{"formula": "initially adsorbate-free Al(110) slab with Cl added at an areal density of 4.4 nm⁻²", "case": "recoil ejection of Cl from the surface, 0.90 nm² slab at 0 K, outermost Cl with 1 bond to substrate Al, launched at 4.973 eV along the outward normal, single run", "xc": "r2SCAN molecular dynamics", "height of the Cl atom above its initial position at 116.24 fs [Å]": 3.56}
{"formula": "initially adsorbate-free Mo(100) slab with Cl added at an areal density of 5.1 nm⁻²", "case": "recoil ejection of Cl from the surface, outward normal impulse on an outermost chlorine atom bound to the surface via 2 molybdenum neighbors, recoil energy 4.962 eV, one trajectory in a 0.79 nm² simulation cell at 0 K", "xc": "r2SCAN molecular dynamics", "height of the Cl atom above its initial position at 10.16 fs [Å]": 0.51, "height of the Cl atom above its initial position at 22.25 fs [Å]": 1.04, "height of the Cl atom above its initial position at 36.76 fs [Å]": 1.58, "height of the Cl atom above its initial position at 51.25 fs [Å]": 2.02, "height of the Cl atom above its initial position at 71.91 fs [Å]": 2.55}
{"formula": "α-Al2O3(0001), initially bare, with O replaced by 2 Cl at 2.9 per nm²", "case": "recoil ejection of Cl from the surface, PKA: Cl with 2 Cl–Al bonds to the surface, depth from topmost atom: 0.24 Å, E_PKA = 7.816 eV, direction: outward normal, cell: 1.37 nm², temperature: 0 K, one trajectory", "xc": "r2SCAN molecular dynamics", "remark": "the fragment may still share charge with the slab where its flight was stopped", "height of the Cl atom above its initial position at 82.37 fs [Å]": 3.55}